Calculated properties

Nb_4 on clean Ge(100)-p(2×2) with buckled dimers (lowest-lying isomer found, unreacted with the support) was studied in HSE06+D3(BJ)//r2SCAN+rVV10 (remark: the same calculation in r2SCAN+rVV10 missed its lab check; an atom lies within the surface; rests on an intact structure that is metastable against reacting with the surface; the flat form isn't level), where its energy to split into supported clusters of 2 and 2 atoms equals 2.71 eV.